DFT results

| Crystal | Symmetry | System | Functional | Remark | γ_surf [J/m²] | experiment |
|---|---|---|---|---|---|---|
| Cu3Si (tricopper silicide) | P63/mmc | (11-20)-oriented surface | DFT-r2SCAN | - | 1.32 | - |
| (0001) LiAsTeO6 surface | P-31c | - | DFT-r2SCAN | may be polar | 0.99 | - |
| In2SnSe | I-42d | (001) surface | DFT-r2SCAN | - | 0.50 | - |
| BaMgO2 | P3121 | (10-10) surface | DFT-r2SCAN | - | 1.05 | - |
| Zr3TiN4 | R-3m | (01-18) surface | DFT-r2SCAN | - | 1.51 | - |
| zirconium titanium oxide ZrTi2O6 | P1 | (110)-oriented surface | r2SCAN+U | - | 1.29 | - |
| (113) intermetallic Fe3Co4Ga surface | P4/mmm | - | DFT-r2SCAN | - | 2.62 | - |
| Hf3ZnO | Pm-3m | (211) surface | DFT-r2SCAN | - | 1.47 | - |
| TaRu3 | P-6m2 | (0001) surface | DFT-r2SCAN | - | 2.56 | - |
| (10-14) intermetallic Fe6Co surface | R-3m | - | DFT-r2SCAN | - | 2.72 | - |
| Mg2SnGeN4 | Pmn21 | (010) surface | DFT-r2SCAN | - | 1.36 | - |
| cobalt gallium antimonide Co3Ga2Sb2 | Immm | (100)-oriented surface | DFT-r2SCAN | perhaps lowered by a distortion | 0.35 | - |
| F | Cmce | (010) surface | r2SCAN+rVV10 | - | 0.11 | - |
| zirconium sulfide Zr3S | P42/n | (001)-oriented surface | DFT-r2SCAN | - | 1.67 | - |
| (11-1) K2GeOS2 surface | C2/m | - | DFT-r2SCAN | - | 0.23 | - |
| Hf3GeO8 | I-42m | (110) surface | DFT-r2SCAN | - | 1.65 | - |
| (10-10) Sc6Te2Se surface | P-62m | - | DFT-r2SCAN | - | 1.00 | - |
| Ta6AlSb | Pm-3 | (111) surface | DFT-PBEsol | - | 2.15 | - |
| lanthanum rhodium boride LaRh3B2 | P6/mmm | (11-22)-oriented surface | DFT-r2SCAN | - | 1.54 | - |
| CaNi3Zn2 | P6/mmm | (11-21) surface, no spin | DFT-r2SCAN | - | 1.47 | - |
| CsBrF6 (cesium hexafluorobromate) | R-3 | (11-20)-oriented surface | DFT-r2SCAN | - | 0.09 | - |
| (10-1) β-bismuth monoiodide surface | - | - | r2SCAN+rVV10 | - | 0.19 | - |
| CaSc2Te4 | P2/m | (10-1) surface | r2SCAN+rVV10 | may be polar | 0.58 | - |
| titanium rhenium silicide TiReSi | P-62m | (10-10)-oriented surface | DFT-r2SCAN | - | 3.06 | - |
| (21-30) α-silicon nitride surface | - | - | DFT-r2SCAN | may be polar | 2.97 | Si3N4 (phase not stated): mean surface energy = 1.8 J/m² (clean powder) |
| (001) scheelite-type zirconium germanate surface | - | - | DFT-r2SCAN | - | 1.14 | - |
| NaCaP | P-62m | (10-10) surface | DFT-r2SCAN | - | 0.79 | - |
| (11-1) Ag2Ga2TeS3 surface | C2 | - | r2SCAN+rVV10 | - | 0.51 | - |
| (331) half-Heusler MgNiBi surface | F-43m | spin-paired calculation | DFT-r2SCAN | - | 0.95 | - |
| (112) intermetallic Ti6MnRu5 surface | Immm | spin-paired calculation | DFT-r2SCAN | - | 3.11 | - |
| hafnium selenide Hf3Se4 | Cmmm | (010)-oriented surface | DFT-r2SCAN | - | 0.33 | - |
| (021) intermetallic ZrCr2 surface | Cmcm | - | DFT-r2SCAN | - | 1.93 | - |